Computed values

With hybrid DFT (HSE06), we obtain for BiTlCs$_2$F$_6$ in #225 a net moment of 0.00 μB/atom.
With DFT (r2SCAN), we obtain for Ga$_2$IrZr in #63 a net moment of 0.00 μB/atom.
With r²SCAN+rVV10, we obtain for bismuth selenochloride (BiSeCl) in #62 a net moment of 0.00 μB/atom.
Calculations on Ba2Nb3O9 in Cmmm with DFT (r2SCAN) yield a net moment of 0.00 μB/atom.
Calculations on RbMnAs in P4/nmm with DFT (PBE) yield a net moment of 0.00 μB/atom.
Calculations on VGaFe$_2$O$_6$ in #146 with r²SCAN+U yield a net moment of 0.80 μB/atom.
Calculations on beta-calcium tetraborate with hybrid DFT (HSE06) yield a net moment of 0.00 μB/atom.
With DFT (r2SCAN), we obtain for Cu3N2I3 in Pmma a net moment of 0.00 μB/atom.
With DFT (PBE), we obtain for LaB3O6 in R3 a net moment of 0.00 μB/atom.
Calculations on HfH in P63/mmc with DFT (r2SCAN) yield a net moment of 0.00 μB/atom.
Calculations on rubidium tetrachlorocuprate (Rb$_2$CuCl$_4$) in #64 with r²SCAN+rVV10 (remark: the magnetic order is undecided) yield a net moment of 0.14 μB/atom.
Calculations on Na5Tl2Cl7 in Cmmm with DFT (r2SCAN) yield a net moment of 0.00 μB/atom.
With r²SCAN+rVV10, we obtain for SnGaPd$_4$Ba$_2$ in #164 a net moment of 0.00 μB/atom.
Calculations on NiTa$_2$B$_2$ in #127 with DFT (PBE) yield a net moment of 0.00 μB/atom.
Calculations on thallium(I) tungstate (Tl$_2$WO$_4$) in #5 with r²SCAN+rVV10 yield a net moment of 0.00 μB/atom.
Calculations on BeAl2SiP4 in Pc with DFT (r2SCAN) yield a net moment of 0.00 μB/atom.